Simulation summary

amorphous Si$_{0.45}$Y$_{0.35}$B$_{0.2}$O$_{1.725}$ was studied in r²SCAN+rVV10 (remark: a learned potential made the glass; this method failed its lab check; its conductivities tend to be low), where its κ$_{AF}$ at 100 K equals 0.396 W m⁻¹ K⁻¹, its κ$_{AF}$ at 150 K equals 0.527 W m⁻¹ K⁻¹, its κ$_{AF}$ at 200 K equals 0.613 W m⁻¹ K⁻¹, its κ$_{AF}$ at 250 K equals 0.674 W m⁻¹ K⁻¹, its κ$_{AF}$ at 400 K equals 0.778 W m⁻¹ K⁻¹ and its κ$_{AF}$ at 500 K equals 0.815 W m⁻¹ K⁻¹.
amorphous Co71Ti15B14 was studied in r²SCAN (remark: a learned potential made the glass; this method failed its lab check), where its phonon contribution to the thermal conductivity at 300 K equals 0.91 W m⁻¹ K⁻¹.
amorphous Ge$_{0.49}$Sb$_{0.19}$Te$_{0.32}$ was studied in r²SCAN+rVV10 (remark: a learned potential made the glass; this method failed its lab check; its conductivities tend to be low), where its κ$_{AF}$ at 100 K equals 0.166 W m⁻¹ K⁻¹, its κ$_{AF}$ at 150 K equals 0.175 W m⁻¹ K⁻¹, its κ$_{AF}$ at 200 K equals 0.179 W m⁻¹ K⁻¹, its κ$_{AF}$ at 250 K equals 0.180 W m⁻¹ K⁻¹, its κ$_{AF}$ at 400 K equals 0.182 W m⁻¹ K⁻¹ and its κ$_{AF}$ at 500 K equals 0.183 W m⁻¹ K⁻¹.
Within r²SCAN+rVV10, amorphous SiO$_{x}$N$_{y}$ (O:N = 34:66) (remark: a learned potential made the glass) is found to have a c$_{v}$ (harmonic, 500 K) of 0.958 kJ/(kg K) and a c$_{v}$ (harmonic, 600 K) of 1.03 kJ/(kg K).